Computed values

With HSE06, we obtain for a two-dimensional structure of Pt2SnS2Te3Se (remark: doubtful: it includes the strain energy of another functional's geometry) a mixing enthalpy ΔH_mix with respect to SnPt2S2Se4 and SnPt2S2Te4 in the same 2D structure of 3.851 meV atom⁻¹.